First-principles data

MS1 predicts that MnScCsCl6 (space group P312) (at the lattice parameters of CsScMnBr6) has a net magnetization of 0.56 μB per atom.
HSE06 hybrid DFT predicts that CoAg4 (space group Ibam) (uniaxial strain ε = +0.75% along [100]) has a net magnetization of 0.42 μB per atom.
DFT-LDA predicts that MnLiAs (space group P4/nmm) (under biaxial strain of +1% in the (100) plane) has a net magnetization of 0.00 μB per atom.
DFT (PBEsol) gives CrInO2 (space group C2/m) a net magnetization of 0.00 μB per atom.